formula, symmetry, system, functional, remark, result
ordered K0.5Na0.5Mg0.25Zn0.75P, No. 42, uniaxial strain ∥ [100]: +3%, MACE-MPA-0 (machine-learned potential), -, atomic volume 22.3 A^3/atom
BaIn2Ga2, No. 139, external pressure of 6 GPa, HSEsol+SOC, -, N(E) within ~0.2 eV of E_F 0.166 states/eV per atom
Ba3FeNb2O9, No. 164, -, MS0, doubtful: it includes the strain energy of another functional's geometry, formation enthalpy -2.90 eV per atom
lithium hexafluorotitanate, No. 162, -, HSE, -, theoretical E_g (direct) 7.089 eV
Sc4La3GaO12, No. 2, -, HSE, -, theoretical E_g (direct) 4.785 eV
ScRhPt2, P4/mmm, "+2% uniaxial strain along [100], other dimensions held", HISS, -, minimum optical phonon frequency ω_min at the Γ point (imaginary modes negative) 121.0 cm-1
Hf4C3N, No. 65, -, DFT-LDA, -, atomic volume 11.8 A^3/atom
ordered Sc0.625Ga0.375N, No. 71, -, GGA-PBEsol, -, directionally averaged hole effective mass (harmonic mean) 0.391 m0; G_VRH 141.0 GPa; Hill Young's modulus E_H 345.7 GPa; ν_VRH 0.226; v_L (polycrystal) 8.633 km s⁻¹
ordered Ge0.2Si0.8C, No. 44, -, DFT-LDA, doubtful, directionally averaged hole effective mass (harmonic mean) 0.544 m0
LaYCu2O2Te2, No. 99, -, HSE, -, minimum optical phonon frequency ω_min at the Γ point (imaginary modes negative) 51.66 cm-1
WMn2Pt, P4/mmm, -0.8% uniaxial strain along [110], PBEsol+SOC, -, magnetization M 0.47 μB/atom
Hg4Se3Te, Pmm2, -, PBE0-1/3, "doubtful: the k-points may have missed a band edge, or a crossing of bands", theoretical electronic band gap 0.37 eV